DFT results

DFT-r2SCAN gives hexagonal CaMg4Zn in No. 194 a modulus of elasticity in shear of 29 GPa and a Young's modulus of 69 GPa.
DFT-HSE06 gives Ba3HfTa4O15 in Pc a calculated band gap of 3.84 eV.